First-principles data

| formula | space group | system | functional | remark | result |
|---|---|---|---|---|---|
| CrB-type niobium monoboride | - | - | DFT (r2SCAN) | - | average DOS within approximately ±0.2 eV of the Fermi level 0.231 states/eV per atom; average v$_{F}$ 6.121 10⁵ m/s; ħω_p (directional average) 4.933 eV; product of resistivity and electron mean free path, averaged over directions 14.09 10⁻¹⁶ Ω m² |
| Ti$_{2}$Co | I4/mmm | under 2 GPa | HISS | - | average DOS within approximately ±0.2 eV of the Fermi level 0.480 states/eV per atom; spin polarisation near the Fermi level 23.85 %; largest on-site spin moment 1.687 μB |
| Si$_{3}$Te$_{4}$ | R$\bar{3}$m | fixed Ge$_{3}$Te$_{4}$ cell | r2SCAN+rVV10 | doubtful | average DOS within approximately ±0.2 eV of the Fermi level 0.459 states/eV per atom |
| ZrGe$_{5}$O$_{3}$ | P31m | - | DFT-PBEsol | - | average DOS within approximately ±0.2 eV of the Fermi level 0.489 states/eV per atom |
| Ru4Zn2SnGe | P4/mmm | - | DFT-PBEsol | - | average DOS within approximately ±0.2 eV of the Fermi level 1.007 states/eV per atom; G$_{VRH}$ 94.34 GPa; E$_{Hill}$ 247.4 GPa; elastic constant C$_{11}$ 360.0 GPa; elastic constant C$_{12}$ 119.6 GPa; elastic constant C$_{13}$ 175.7 GPa |
| TaNb2SiC4 | P3m1 | at 4.5 GPa | r2SCAN+SOC | - | average DOS within approximately ±0.2 eV of the Fermi level 0.397 states/eV per atom |
| CuPdP | F$\bar{4}$3m | - | DFT-PBEsol | - | average DOS within approximately ±0.2 eV of the Fermi level 0.491 states/eV per atom; average v$_{F}$ 7.804 10⁵ m/s; G$_{VRH}$ 45.46 GPa; E$_{Hill}$ 124.6 GPa; elastic constant C$_{11}$ 215.3 GPa; elastic constant C$_{12}$ 131.9 GPa |
| La$_{2}$CuSi | Pmm2 | - | DFT-PBEsol | - | average DOS within approximately ±0.2 eV of the Fermi level 0.768 states/eV per atom; average v$_{F}$ 2.496 10⁵ m/s; ħω_p (directional average) 2.698 eV; product of resistivity and electron mean free path, averaged over directions 19.97 10⁻¹⁶ Ω m² |